Relaxed structures from a DFT study of interstitial O near the interface of monoclinic HfO2(001) on amorphous SiO2

They can include metastable forms and reference structures, such as a clean host or a free molecule. Learned potentials proposed many of the starting structures, and made any amorphous part.

A periodic cell (Hf100O357Si78), relaxed in HSE06:
535
Lattice="11.5873 11.5557 0 -11.3424 11.5557 0 0 0 26.6217" pbc="T T T"
O 0.528 4.08 0.043
O -0.975 1.829 0.09
O 2.883 8.648 0.095
O -3.523 8.839 0.104
O 7.943 8.855 0.122
O -8.016 11.319 0.083
O 3.453 11.323 0.101
O -0.848 13.384 0.105
O 0.651 15.633 0.052
O 2.997 20.195 0.071
O 1.193 6.733 0.22
O 1.307 18.281 0.214
O -5.21 15.706 0.303
O 6.262 15.707 0.304
O -1.826 5.288 0.536
O 0.59 9.304 0.514
O -8.569 13.85 0.509
O 2.899 13.852 0.511
O -1.704 16.837 0.548
O 0.709 20.851 0.501
O -3.89 11.817 0.621
O 7.577 11.819 0.612
O -6.007 7.017 0.748
Hf -5.78 11.408 0.664
Hf 5.685 11.412 0.68
O 5.47 7.02 0.751
Hf 3.56 6.787 0.93
Hf 3.671 18.337 0.927
Hf -1.468 9.016 0.97
Hf -1.345 20.571 0.972
Hf 0.775 2.235 1.21
Hf -3.721 4.492 1.239
Hf 0.902 13.786 1.222
Hf -3.608 16.051 1.24
Hf -2.225 12.352 1.408
Hf 9.242 12.351 1.398
Hf 4.836 14.749 1.385
Hf -6.634 14.75 1.385
Hf -9.066 10.097 1.535
Hf 0.127 5.587 1.583
Hf 2.402 10.098 1.558
Hf 0.246 17.14 1.588
Hf -4.646 7.996 1.67
Hf 6.822 8.001 1.687
O 3.604 4.914 1.752
O -10.159 11.868 1.764
O 1.313 11.872 1.784
O -3.044 14.249 1.808
O 8.424 14.247 1.807
O 3.726 16.462 1.753
O -5.622 9.732 1.873
O 5.847 9.738 1.891
O -0.838 7.357 2.005
O -0.72 18.907 2.007
O -1.345 10.695 2.397
O 10.118 10.694 2.388
O -5.88 13.009 2.357
O 5.584 13.007 2.358
O 0.901 3.777 2.534
O -3.728 6.17 2.458
O -8.19 8.357 2.55
O 1.024 15.329 2.545
O -3.602 17.725 2.465
O 3.279 8.354 2.569
O -0.652 1.75 2.726
O -2.854 8.673 2.716
O 8.614 8.669 2.735
O -0.527 13.303 2.741
O 1.657 6.27 2.837
O -7.621 10.965 2.769
O 3.847 10.962 2.792
O -5.05 15.584 2.82
O 6.417 15.578 2.821
O 1.785 17.825 2.829
O -1.144 5.124 3.227
O -7.807 14.417 3.219
O 3.655 14.409 3.225
O -1.008 16.68 3.25
O 1.239 9.738 3.271
O -3.199 12.122 3.29
O 8.26 12.118 3.277
O 1.364 21.297 3.259
O -5.584 7.587 3.482
O 5.882 7.586 3.493
Hf -11.134 11.561 3.639
Hf 2.615 4.628 3.693
Hf -1.974 6.975 3.706
Hf -6.638 9.354 3.729
Hf 0.325 11.554 3.655
Hf -4.206 13.854 3.68
Hf 7.263 13.853 3.683
Hf 2.733 16.174 3.691
Hf -1.851 18.525 3.718
Hf 4.827 9.35 3.751
Hf -7.381 12.613 4.015
Hf 4.088 12.611 4.03
Hf -0.616 3.363 4.146
Hf 1.761 7.933 4.134
Hf -2.806 10.303 4.1
Hf 8.658 10.31 4.098
Hf 1.881 19.493 4.118
Hf -5.155 5.694 4.166
Hf -0.489 14.906 4.16
Hf -5.029 17.249 4.177
O -4.821 10.048 4.442
O 2.051 12.341 4.417
O -9.417 12.358 4.392
O -2.618 3.046 4.502
O 4.316 5.4 4.478
O 6.648 10.032 4.462
O -2.493 14.6 4.502
O 4.434 16.948 4.47
O -0.248 7.563 4.57
O -0.125 19.135 4.564
O -0.932 10.56 5.046
O 10.537 10.569 5.038
O -5.49 12.878 5.029
O 5.977 12.878 5.03
O 1.296 3.649 5.09
O -3.257 5.938 5.112
O -7.833 8.258 5.142
O 1.425 15.196 5.109
O -3.129 17.494 5.12
O 3.634 8.258 5.162
O -0.32 1.483 5.323
O -7.1 10.732 5.326
O -0.196 13.023 5.344
O 2.063 6.084 5.417
O -2.522 8.39 5.364
O 4.372 10.726 5.353
O -4.744 15.341 5.374
O 6.719 15.338 5.381
O 2.178 17.634 5.412
O -2.387 19.946 5.405
O -0.976 4.392 5.948
O 1.353 8.977 5.92
O -3.192 11.284 5.946
O 8.271 11.313 5.918
O -7.759 13.61 5.881
O 3.712 13.603 5.902
O 1.475 20.531 5.911
O -5.518 6.588 6.037
O -0.847 15.918 5.973
O 5.958 6.598 6.055
Hf 1.585 1.759 6.266
Hf -2.992 4.072 6.343
Hf -0.624 8.629 6.343
Hf -5.198 10.962 6.282
Hf 6.272 10.964 6.296
Hf 1.714 13.276 6.281
Hf -2.868 15.604 6.344
Hf -0.489 20.179 6.348
Hf 3.922 6.367 6.376
Hf 4.047 17.914 6.355
Hf -8.367 9.675 6.722
Hf -1.457 11.992 6.726
Hf 10.018 12.002 6.687
Hf -6.041 14.318 6.699
Hf 5.435 14.31 6.712
Hf 0.761 5.076 6.786
Hf -3.773 7.349 6.786
Hf 3.091 9.661 6.753
Hf 0.891 16.619 6.78
Hf -3.648 18.902 6.806
O -9.351 11.459 7.015
O 4.357 4.54 7.129
O -4.79 9.11 7.058
O 6.719 9.13 7.106
O 2.125 11.446 7.055
O -2.408 13.79 7.134
O 9.074 13.81 7.127
O 4.486 16.093 7.139
O -0.153 6.865 7.239
O -0.067 18.388 7.206
O -0.602 10.29 7.644
O -0.494 21.856 7.637
O 1.637 3.362 7.697
O -7.486 7.964 7.742
O -5.127 12.617 7.652
O 6.315 12.612 7.655
O 1.79 14.907 7.726
O -2.906 5.655 7.773
O 3.997 7.965 7.766
O -2.776 17.198 7.769
O 0.087 1.3 7.936
O -6.693 10.536 7.906
O 4.777 10.523 7.933
O 2.445 5.917 8.037
O -2.124 8.185 8.017
O 0.234 12.862 7.955
O -4.356 15.178 7.979
O 7.117 15.194 7.993
O 2.574 17.469 8.027
O -1.977 19.745 8.113
O 1.995 9.299 8.511
O 8.923 11.668 8.493
O -7.075 13.995 8.507
O 4.394 13.994 8.546
O 2.132 20.884 8.481
O -0.33 4.706 8.61
O -2.481 11.679 8.572
O -0.166 16.253 8.643
O -4.823 7.031 8.663
O 6.664 7.042 8.688
Hf -5.815 8.812 8.915
Hf 5.656 8.807 8.938
Hf -10.371 11.138 8.853
Hf 1.045 11.095 8.904
Hf -3.522 13.394 8.916
Hf 7.996 13.46 8.894
Hf 3.309 4.208 8.966
Hf 3.468 15.781 8.973
Hf -1.245 6.515 9.069
Hf -1.095 18.053 9.078
Hf 9.352 9.918 9.318
Hf -6.654 12.172 9.288
Hf 4.791 12.152 9.295
Hf 0.135 2.898 9.367
Hf -2.102 9.814 9.371
Hf 0.429 14.44 9.357
Hf -4.281 16.73 9.403
Hf 2.653 19.121 9.4
Hf -4.4 5.223 9.458
Hf 2.477 7.554 9.46
O -4.11 9.54 9.647
O -8.657 11.862 9.629
O 7.399 9.553 9.707
O 2.799 11.797 9.684
O -1.68 14.161 9.721
O 0.662 18.74 9.818
O -1.856 2.441 9.859
O 0.526 7.08 9.922
O -6.271 16.466 9.852
O 5.175 16.464 9.877
O -0.22 10.097 10.209
O -4.781 12.416 10.226
O 6.689 12.407 10.248
O -0.087 21.677 10.193
O 1.992 3.19 10.283
O 2.193 14.74 10.336
O -2.532 5.376 10.409
O -7.02 7.718 10.373
O 4.423 7.744 10.388
O -2.431 16.984 10.385
O 0.44 0.983 10.547
O -6.355 10.235 10.486
O 5.135 10.232 10.505
O 7.423 14.847 10.524
O -4.012 14.913 10.533
O 2.822 5.602 10.642
O 0.548 12.562 10.558
O -1.783 7.883 10.715
O 2.884 17.192 10.663
O -2.001 13.347 10.874
O -7.03 13.22 11.04
O -1.559 19.329 10.951
O 2.275 20.397 11.034
O 2.114 8.815 11.111
O 8.978 10.959 11.124
O 4.415 13.142 11.092
O -0.237 3.864 11.247
O -2.545 10.745 11.156
O -0.09 15.414 11.259
O -4.796 6.053 11.531
Hf -9.013 12.795 11.511
Hf 0.359 19.971 11.549
Hf -2.269 3.627 11.575
Hf 4.677 5.901 11.646
Hf -4.463 10.376 11.588
Hf 7.043 10.492 11.576
Hf 2.395 12.698 11.562
Hf -2.142 15.339 11.607
O -4.65 17.668 11.568
Hf 0.097 8.241 11.718
Hf 4.769 17.503 11.659
Hf 6.217 13.767 11.794
Hf 3.861 9.432 11.896
Hf -7.565 9.482 11.942
Hf -0.839 11.508 11.928
Hf 10.754 11.548 11.871
Hf -5.195 13.73 11.859
Hf 1.532 4.597 12.03
Hf 1.664 16.091 12.061
O -4.034 8.635 12.313
O 7.446 8.763 12.314
O -8.45 11.144 12.277
Hf -3.011 18.601 12.322
Hf -3.075 6.979 12.394
O 3.026 11.098 12.374
O 5.058 15.401 12.519
O -6.294 15.465 12.53
O 1.454 6.878 12.602
O -0.441 9.79 12.747
O 1.305 18.55 12.712
O -0.356 21.368 12.72
O 2.554 2.925 12.807
O -4.71 12.038 12.809
O 9.744 13.196 12.803
O 7.313 12.236 12.864
O 2.63 14.384 12.863
O 3.981 19.205 12.929
O 4.013 7.678 12.995
O -3.523 14.447 13.014
O 7.708 14.626 13.029
O -1.76 16.842 13.021
O -2.129 4.891 13.107
O 5.47 10.494 13.072
O -10.622 12.219 13.137
O 0.798 12.175 13.148
O -0.998 7.02 13.158
O -6.072 10.206 13.161
O 3.267 5.379 13.273
O -2.05 12.254 13.339
O 3.249 16.965 13.25
Si 2.713 6.874 13.606
O 4.88 13.115 13.631
O -6.54 13.254 13.583
Si 8.351 13.269 13.64
Si 4.082 14.594 13.564
Si -7.347 14.698 13.556
Si 2.678 18.454 13.594
O 0.462 4.756 13.654
O 0.713 16.262 13.793
Si -0.894 5.546 13.946
O -1.229 14.565 13.872
Si -5.969 11.648 14.039
Si -2.538 13.584 14.039
Si 5.177 11.565 14.248
Si -0.811 16.108 14.186
O 1.637 9.796 14.287
O -2.967 18.679 14.314
O 1.789 21.396 14.251
O -3.359 6.909 14.387
Si -10.514 11.327 14.474
Si 0.871 11.261 14.479
O -7.277 11.27 14.982
O 2.35 7.396 15.092
O 4.005 10.942 15.124
O 10.928 11.076 15.109
O -7.556 15.079 15.073
O 3.97 15.066 15.057
O 2.446 18.986 15.101
O -0.554 10.987 15.209
O -4.947 11.857 15.304
O 8.321 13.256 15.261
O 6.302 11.792 15.369
O -1.065 5.318 15.544
Si 1.637 8.78 15.561
O -2.446 9.082 15.581
O 1.756 11.994 15.65
O -3.088 13.578 15.561
Si 1.898 20.439 15.574
O 9.163 9.167 15.715
O -9.635 12.009 15.654
O -1.054 16.384 15.743
Si -3.184 7.641 15.796
Si -2.893 19.262 15.795
O 0.102 8.576 15.982
Si -1.059 9.721 16.073
Si -0.81 21.44 16.141
Si -8.295 11.23 16.181
Si 7.015 12.948 16.224
O 0.406 20.354 16.183
Si 2.943 11.107 16.312
Si -4.444 13.012 16.286
O 6.978 7.825 16.438
O 6.099 14.286 16.402
O -4.635 7.83 16.459
O -5.472 14.267 16.471
Si -6.835 15.137 16.503
Si 4.71 15.135 16.479
O -8.695 9.684 16.565
O 4.739 5.16 16.747
O 2.443 9.604 16.713
O 4.887 16.709 16.758
O -2.099 18.372 16.908
O -2.363 6.871 16.999
Si -1.157 5.805 17.081
Si -1.037 17.192 17.141
O 0.252 6.469 17.515
O -7.776 11.963 17.516
O 3.659 14.522 17.527
O 0.406 17.842 17.465
O 4.711 7.702 17.603
O -1.201 10.217 17.589
O 10.351 10.527 17.589
O 3.555 11.878 17.579
O -7.906 14.595 17.579
O -6.835 7.692 17.692
O 7.328 12.356 17.692
Si -5.33 8.316 17.812
Si 6.217 8.298 17.768
O 6.404 9.89 17.841
O -4.192 12.379 17.755
Si 4.28 6.166 17.924
O -5.107 9.902 17.883
Si 4.391 17.688 17.952
O 2.713 6.08 18.217
O 2.83 17.533 18.248
O -1.393 4.677 18.266
Si -8.245 13.243 18.384
Si 3.212 13.243 18.387
O -1.352 16.221 18.419
O 1.526 1.566 18.723
Si -4.435 11.102 18.734
Si 7.049 11.095 18.701
O 1.641 13.267 18.723
Si 1.247 6.397 18.775
Si 1.358 17.875 18.77
Si -1.398 10.607 19.123
O 5.11 5.655 19.211
O -4.755 7.708 19.217
O 6.754 7.7 19.193
Si 10.077 10.668 19.158
O 5.23 17.168 19.226
O -2.992 10.743 19.397
O 8.472 10.73 19.39
O -0.588 11.966 19.439
O 1.357 19.303 19.51
O 1.27 7.787 19.568
O 10.823 12 19.646
Si -0.681 4.407 19.731
O -7.36 13.282 19.721
O 4.11 13.285 19.712
O 0.699 5.251 19.77
O 5.939 11.373 19.837
Si -0.584 15.937 19.843
O 0.806 16.768 19.811
Si 0.442 1.469 19.924
O -5.52 11.357 19.9
Si 0.54 13.02 19.889
O -0.295 2.884 20.037
O -0.613 20.981 19.965
Si -5.251 6.426 20.061
Si 6.231 6.437 20.057
O -0.733 9.459 20.054
O -0.249 14.396 20.117
O -4.006 5.465 20.353
O -3.868 17.032 20.374
Si 0.729 8.942 20.522
O -9.641 10.114 20.457
O 1.853 10.12 20.477
Si 0.841 20.472 20.475
Si -6.513 12.33 20.702
Si 4.965 12.334 20.685
O -1.615 4.842 20.983
O -1.479 16.406 21.103
O 1.341 12.534 21.231
O -10.095 12.553 21.268
O -5.98 6.801 21.469
O 5.495 6.816 21.464
O -5.492 13.264 21.525
O 6.005 13.252 21.501
Si -3.087 5 21.591
Si -9.236 11.205 21.605
Si 2.237 11.222 21.61
O -7.635 11.513 21.576
O 3.84 11.538 21.572
Si -2.978 16.568 21.638
O 5.371 15.732 21.973
O -6.1 15.752 21.975
O 0.697 19.993 22.023
O 0.604 8.454 22.065
O -3.585 15.147 22.191
O 7.896 15.139 22.168
Si 6.394 14.541 22.37
Si -5.089 14.553 22.381
Si 5.043 5.701 22.546
Si 5.17 17.235 22.549
O -3.137 6.169 22.736
O -3.037 17.743 22.771
O -9.722 10.551 23.028
O 1.756 10.588 23.044
O 3.546 5.824 23.079
O 3.674 17.36 23.081
Si 0.777 9.317 23.417
Si 0.876 20.843 23.389
O -5.459 5.818 23.845
O -0.66 9.806 23.948
O -5.295 14.036 23.91
O 6.174 14.016 23.896
O -5.36 17.392 23.857
O -0.559 21.343 23.922
Si -4.071 6.59 24.006
Si -3.97 18.153 24.041
O -4.352 8.153 24.259
O 7.1 8.159 24.292
O -1.204 12.244 24.33
O 10.27 12.233 24.317
O -0.214 2.97 24.407
O 1.692 4.709 24.35
O -0.089 14.524 24.418
O 1.811 16.261 24.355
Si 3.211 5.184 24.538
O -3.166 10.386 24.481
O 8.291 10.392 24.486
Si 3.333 16.725 24.539
O 1.347 8.388 24.607
O -7.822 12.983 24.583
O 3.646 12.971 24.588
O 1.439 19.915 24.586
O -0.781 5.476 24.76
Si -1.642 10.749 24.793
Si 9.823 10.741 24.783
O -0.67 17.024 24.77
Si -6.553 13.989 24.896
Si 4.92 13.977 24.89
O -7.231 15.442 24.919
O 4.241 15.429 24.911
Si 0.326 4.352 25.056
Si 0.446 15.906 25.066
Si -0.369 1.598 25.196
Si -0.245 13.154 25.209
O -3.339 6.019 25.341
Si -4.182 9.407 25.286
Si 7.279 9.42 25.306
O -3.234 17.569 25.37
O 3.456 6.226 25.69
O -5.507 10.203 25.702
O 5.951 10.209 25.716
O -10.215 12.621 25.674
O 1.252 12.617 25.685
O 3.577 17.767 25.69
Si -1.789 6.198 25.787
Si -1.676 17.747 25.798
O -1.323 7.702 26.015
Si -8.581 12.646 25.976
Si 2.887 12.644 25.984
O -1.214 19.252 26.017
Si 1.386 8.211 26.202
Si 1.499 19.755 26.184
O 9.983 10.745 26.4
O -1.489 10.752 26.412
O -6.15 13.384 26.366
O 5.322 13.384 26.365
